Computed values

* Ta3Ge4Si2 (C2), (001) surface, 20.0 Å thick layer: PBEsol surface formation energy 2.29 J/m^2
* thorium dodecaboride (Fm-3m), (001) surface, 11.3 Å thick layer: rVV10 (remark: doubtful: it includes the strain energy of another functional's geometry) surface formation energy 3.66 J/m^2